[optB88-vdW//rev-vdW-DF2] decomposition of surface-bound MoI4 to surface-bound MoI3 and I on Mo(110) with 3.6 coadsorbed C2H5 per nm², cell cross-section 1.12 nm^2 (remark: the same calculation in rev-vdW-DF2 missed its lab check on clean surfaces' barriers; the barrier may be too high, as the path starts above the reactants' lowest state; the saddle has no imaginary mode on a rigid slab; the layer rearranges into a higher form than its reference, and a lower one may exist): TS energy vs. gas-phase reactant = -4.94 eV
[r2SCAN+rVV10//rev-vdW-DF2] the reaction BH3* → BH2* + H* on Ru(0001) precovered with 11.8 O per nm², 1.02 nm² cell (remark: the same calculation in rev-vdW-DF2 missed its lab check on clean surfaces' barriers; any barrier to entering the layer is left out): TS energy vs. gas-phase reactant = -1.62 eV
[RPBE//rev-vdW-DF2] the reaction WCl6* → WCl5* + Cl* on Si-terminated tetragonal WSi2(112) precovered with 18.5 W per nm², 1.24 nm² cell (remark: the layer is metastable; only an estimate, as no saddle converged): TS energy vs. gas-phase reactant = -3.96 eV
[RPBE//rev-vdW-DF2] the reaction Rh(C2H4)2(Cp)* → Rh(cyclo[CCHCHCHCH])(C2H4)2* + H* on Rh(211) precovered with 1.7 (Cp) per nm², 1.78 nm² cell (remark: the layer rearranges into a higher form than its reference, and a lower one may exist; the search may have missed a lower arrangement of the layer): TS energy vs. gas-phase reactant = 1.80 eV
[RPBE//rev-vdW-DF2] reaction Ir(EtCp)(chd)* → Ir(EtCp)* + chd* on Ir(111) precovered with 5.0 O per nm², 1.61 nm² cell, chd: 1,3-cyclohexadiene (remark: the path may rise further; any barrier to entering the layer is left out; only an estimate, as no saddle converged): TS energy vs. gas-phase reactant = 0.65 eV
[r2SCAN+rVV10//rev-vdW-DF2] elementary step Mo(C6H6)2* → Mo(C6H6)* + C6H6* on the Si-terminated tetragonal MoSi2(112) slab bearing 19.4 Mo per nm², cell cross-section 1.65 nm^2 (remark: the same calculation in rev-vdW-DF2 missed its lab check on clean surfaces' barriers; the barrier may be far too high, as the path may not begin at the reactant's lowest pose; the surface itself rearranges; only an estimate, as no saddle converged): TS energy vs. gas-phase reactant = -5.28 eV
[RPBE//rev-vdW-DF2] surface reaction Ti(C6H6)2(ad) → Ti(C6H6)(ad) + C6H6(ad) on Si-terminated TiSi2(021) (C49 phase, axis order a < c < b) (remark: the path may rise further; only an estimate, as no saddle converged): TS energy vs. gas-phase reactant = 0.43 eV
[RPBE//rev-vdW-DF2] reaction Ru(EtCp)2* → Ru(EtCp)* + (EtCp)* on Al-terminated RuAl(100) precovered with 4.3 C2H5 per nm², cell cross-section 1.61 nm^2 (remark: the saddle has no imaginary mode on a rigid slab; DFT didn't follow the whole path): TS energy vs. gas-phase reactant = 4.51 eV